Simulation summary

Calculations on Hf3NbC2N2 [P4/mmm] with PET-OMat-S (machine-learned potential) yield a lowest optical phonon at the zone centre (negative if imaginary) of 103.3 cm⁻¹.
With CHGNet 0.3.0+D3(BJ) (machine-learned potential), we obtain for Y2SiMoO8 [I-4] (on the lattice of Y2GeMoO8) a lowest optical phonon at the zone centre (negative if imaginary) of -91.04 cm⁻¹.
Calculations on SrCuN [P4_2/mmc] with MACE-MPA-0 (machine-learned potential) yield a lowest optical phonon at the zone centre (negative if imaginary) of 94.27 cm⁻¹.
Calculations on MgZn4SeTe4 [R3m] (2 GPa) with r2SCAN yield a lowest optical phonon at the zone centre (negative if imaginary) of 26.43 cm⁻¹, a mean electronic relative permittivity of 6.976 and a long-wavelength refractive index (mean over directions) of 2.641.